B2GP-PLYP-D3(BJ)//ωB97X-D3(BJ) predicts that dissociative electron attachment to gas-phase SnF4(AsH3) giving SnF3(AsH3)⁻ (a weakly bound complex of fragments) + F (remark: not checked against measurements) has a thermochemical threshold at 0 K of 0.59 eV.

transition-state theory on optB88-vdW//r2SCAN+rVV10 (no better than guessing on published processes) predicts that the initial uptake of bis(ethylcyclopentadienyl)ruthenium after the inhibitor (dimethylamino)trimethylsilane (100 Pa; a full layer wherever it stays) on unterminated Ru(0001) vs. β-Si3N4(0001) functionalized with OH at 6.0/nm² and NH at 6.0/nm² (gas-phase precursor at a pressure of 10 Pa) (remark: r2SCAN+rVV10 missed its lab check on sticking probabilities; first steps on ideal surfaces, not a film's selectivity; the slab has a lower form; this approach missed its lab check on selectivity; uptake on Ru(0001) is rough; uptake on hydroxylated Si3N4 may be too high) has an orders of magnitude in uptake-rate ratio, Ru(0001) over hydroxylated Si3N4, at 150 °C of 31.9, an orders of magnitude in uptake-rate ratio, Ru(0001) over hydroxylated Si3N4, at 250 °C of 25.7 and an orders of magnitude in uptake-rate ratio, Ru(0001) over hydroxylated Si3N4, at 350 °C of 21.5.

transition-state theory on HSE06-D3(BJ)//r2SCAN+rVV10 gives the reaction O-H* + HfCl4 → O-HfCl3* + HCl (first ligand exchange) on hydroxylated α-Al2O3(0001), with 5.1 terminal OH and 5.1 bridging OH per nm² (lateral cell size 1.37 nm²) (remark: r2SCAN+rVV10 missed its lab check on barriers; a higher saddle may lie on the way; other bonds change too) a decadic logarithm of the unimolecular rate constant (s⁻¹) for reaction of the adsorbed complex at 100 °C of -6.9, a decadic logarithm of the unimolecular rate constant (s⁻¹) for reaction of the adsorbed complex at 200 °C of -2.9, a decadic logarithm of the unimolecular rate constant (s⁻¹) for reaction of the adsorbed complex at 300 °C of -0.3 and a decadic logarithm of the unimolecular rate constant (s⁻¹) for reaction of the adsorbed complex at 400 °C of 1.6.

r²SCAN gives Ru at the coincidence interface of Cu(111) with Si-terminated 3C-SiC(111) (substituting for Cu 0.6 Å from the interface plane, one solute atom per 0.72 nm², matched at 13:9 surface cells, rotated by 13.9°, SiC strained by -1.4% and -1.4%) (remark: not checked against measurements; an idealized interface, with no sites tried inside the SiC) an E_seg vs. substitutional solute in bulk Cu (E_seg < 0: segregation favored) of -0.68 eV.

r2SCAN+rVV10//rev-vdW-DF2 gives the breakup of surface-bound COH into adsorbed OH and a C adatom on the (0001) face of ruthenium already carrying 9.8 oxygen atoms per square nanometer (lateral cell area: 1.02 nm²) (remark: the same calculation in rev-vdW-DF2 missed its lab check on clean surfaces' barriers; the barrier may be too high, as the path starts above the reactants' lowest state) a transition-state energy relative to the adsorbed reactant of 2.19 eV, a reverse barrier referenced to the products adsorbed separately of 1.25 eV and a difference in gas-referenced transition-state energy between the covered and clean surfaces (covered − clean) of 1.51 eV.

r2SCAN-D4/SMD//B3LYP-D4 with no outer waters predicts that the aqueous ligand substitution [VO2(OH)2]⁻ + H3PO4 → [VO2(H2PO4)(OH)]⁻ + H2O (ligand, in any protonation state: phosphate) (remark: not checked against measurements, and ωB97M-V/SMD's mean absolute error on binding constants is 8.1 log units) has a decimal logarithm of the equilibrium constant K at 25 °C of 4.3.

PBE0-D3(BJ)//ωB97X-D3(BJ) gives the SH⁻ + Nb(SH)4 fragmentation channel in DEA to gaseous Nb(SH)5 (remark: not checked against measurements) a thermochemical threshold at 0 K of -0.20 eV.

r2SCAN ΔSCF on r2SCAN+rVV10 geometries predicts that a surface Hf atom (bonded to 6 O, and to Cl of the adsorbate; 1.6 Å below the adsorbate-free surface's top heavy atom) beside intact adsorbed MoO2Cl2 on monoclinic HfO2(-111) hydroxylated to 2.3 bridged and 2.3 terminal OH groups/nm² (at a coverage of 0.76/nm²) (remark: its lab check passed, but had no case like this; its calibration, in a metal, may not carry over; less sure for a transition metal in a compound) has a Hf 4f7/2 core ionization energy (relative to the vacuum level of the surface with no adsorbate, calibrated using one experimental peak) of 21.51 eV.